compound  case  theory  remark  initial-state gallium 1s core-electron binding energy minus its mean value in the film without defects [eV]  initial-state Ga 1s core-level binding energy shift relative to the same atom in the defect-free structure [eV]
amorphous ternary oxide containing gallium and zinc in a mole ratio of 5 to 1  Ga atom (bonded to 4 O; 3.25 Å from the defect) at an O vacancy holding one H (charge -1; as H on metal; the missing O was bonded to 3 Ga; nearest metals Ga at 1.6 Å, Ga at 1.7 Å, Ga at 2.2 Å, Ga at 3.2 Å and Ga at 3.3 Å)  DFT-r2SCAN  not checked against measurements; a learned potential made the glass; metals trap two of the electrons; without the cell's charged background, about 0.2 eV higher per unit of positive charge; with the core hole its sign may differ  -0.15  -0.08
amorphous ternary oxide containing indium and gallium in a mole ratio of 1 to 5  Ga atom (bonded to 4 O and 1 H; to 4 O without the defect; 1.79 Å from the defect) at an O vacancy holding one H (charge -1; as H on metal; the missing O was bonded to 3 Ga; nearest metals Ga at 1.8 Å, Ga at 1.8 Å, Ga at 2.6 Å, Ga at 3.4 Å and Ga at 3.5 Å)  DFT-r2SCAN  not checked against measurements; a learned potential made the glass; metals trap two of the electrons, and in HSE06 such forms are almost never as stable as charge +1; includes a lasting rearrangement of the glass; without the cell's charged background, about 0.2 eV higher per unit of positive charge; with the core hole its sign may differ  0.52  0.04
amorphous Ga-Zn oxide (Ga:Zn = 1:1)  Ga atom (bonded to 4 O; 3.70 Å from the defect) at interstitial H (charge +1; as a hydroxyl; nearest metals Ga at 2.4 Å, Zn at 2.7 Å, Ga at 2.8 Å, Zn at 2.8 Å and Ga at 3.4 Å)  DFT-r2SCAN  not checked against measurements; a learned potential made the glass; without the cell's charged background, about 0.2 eV higher per unit of positive charge; with the core hole its sign may differ  0.28  0.15
amorphous ternary oxide containing gallium and zinc in a mole ratio of 2 to 1  Ga atom (neighbours O at 1.86, 1.88 and 1.94 Å; H at 1.56 Å; nearest metal Ga at 3.13 Å; 1.56 Å from the defect) at an O vacancy holding one H (charge -1; as H on metal; the missing O was bonded to 3 Ga; nearest metals Ga at 1.5 Å, Ga at 1.7 Å, Ga at 2.1 Å, Zn at 3.6 Å and Ga at 3.6 Å)  DFT-r2SCAN  not checked against measurements; a learned potential made the glass; metals trap two of the electrons; without the cell's charged background, about 0.2 eV higher per unit of positive charge; with the core hole its sign may differ  0.06  -0.07
amorphous multicomponent oxide with In, Ga and Zn cations in a mole ratio of 1:4:1  Ga atom (bonded to 5 O; to 4 O without the defect; 3.70 Å from the defect) at an O vacancy (charge 0; the missing O was bonded to 3 Ga; nearest metals Ga at 1.5 Å, Ga at 1.6 Å, Ga at 2.6 Å, Ga at 3.5 Å and Zn at 3.5 Å)  DFT-r2SCAN  not checked against measurements; a learned potential made the glass; with the core hole its sign may differ  -0.27  -0.47
amorphous ternary oxide containing indium and gallium in a mole ratio of 1 to 2  Ga atom (bonded to 4 O; to 5 O without the defect; 2.42 Å from the defect) at an O vacancy holding one H (charge +1; as H on metal; the missing O was bonded to 1 In and 2 Ga; nearest metals Ga at 1.7 Å, In at 2.2 Å, Ga at 2.4 Å, In at 3.2 Å and Ga at 3.6 Å)  DFT-r2SCAN  not checked against measurements; a learned potential made the glass; without the cell's charged background, about 0.2 eV higher per unit of positive charge; with the core hole its sign may differ  0.05  0.10